First-principles data

[r²SCAN+rVV10] La3InTe2 (Immm): G = 27 GPa, elastic modulus = 70 GPa
[r²SCAN+rVV10 with HSE06 band edges] Cmcm SrSn(001) on I-42m NiSi3P4(101) (remark: this method failed a lab check: a barrier's change between two metals on one substrate): n-type Schottky barrier = 0.597 eV, p-type Schottky barrier = 0.315 eV